Simulation summary

According to DFT-r2SCAN, aragonite-type LaBO$_3$ (temperature: 600, carriers: electrons, doping: 19) has a ratio of the best axis's peak power factor with electrons at 600 K by AMSET to the worst axis's at that doping of 2.8, a peak figure of merit with electrons at 600 K for an assumed lattice of 0.02, an electrons' deformation potential of 4.1 eV, an electronic permittivity, as AMSET was given it of 3.6, a static permittivity, as AMSET was given it of 14.1 and a polar phonon's effective energy of 52 meV.

At the DFT-r2SCAN level, SrLa$_2$Se$_4$ (space group I$\bar{4}$2d) (temperature: 600, carriers: electrons, doping: 19) shows a ratio of the best axis's peak power factor with electrons at 600 K by AMSET to the worst axis's at that doping of 1.4, a peak figure of merit with electrons at 600 K for an assumed lattice of 0.31, an electrons' deformation potential of 1.8 eV and an electronic permittivity, as AMSET was given it of 7.4.

At the DFT-r2SCAN level, Cu2CdSiTe2Se2 (space group Fmm2) (temperature: 600, carriers: electrons, doping: 19) shows a ratio of the best axis's peak power factor with electrons at 600 K by AMSET to the worst axis's at that doping of 1.7, a peak figure of merit with electrons at 600 K for an assumed lattice of 0.50, an electrons' deformation potential of 4.6 eV, an electronic permittivity, as AMSET was given it of 9.8, a static permittivity, as AMSET was given it of 12.3 and a polar phonon's effective energy of 20 meV.